r²SCAN-L gives neutral Al on the Ni site (Al_Ni) in Al4CuNi2Co [R-3m] (vs. pure elements, 32 atoms/cell) (remark: doubtful: it includes the strain energy of another functional's geometry) a formation energy E_f of 1.97 eV.

DFT-r2SCAN gives neutral Ti on the W site (Ti_W) in WTiB2 [Pmc21] (simulation box of 32 atoms) a mean outward relaxation of the nearest neighbours around the defect of 0.001 Å and a largest displacement of a host atom of 0.032 Å.

PET-MAD-S 1.6 (machine-learned potential) predicts that PdKCsH6 [F-43m] has a cell volume per atom of 17.9 Å³/atom.

DFT-PBEsol predicts that a (100)-oriented surface of AlZn3La [I4mm] (t_film = 8.6 Å) has a calculated energy gap of 0.00 eV.

DFT-r2SCAN predicts that InGa2AlAs4 [I-42m] has a cell length a of 5.780 Å and a unit-cell edge length c of 11.54 Å.

r²SCAN+rVV10 predicts that a (100)-oriented surface of In3Ru [P42/mnm] (t_film = 7.0 Å) (remark: doubtful) has a work function Φ of 4.12 eV.

DFT-PBEsol gives a (11-20)-oriented surface of ordered YP0.8Sb0.2 [R-3m] (t_film = 6.0 Å) a work function Φ of 3.87 eV.

DFT-PBEsol gives Ta4Mo5 [Fmmm] a cell volume per atom of 16.2 Å³/atom.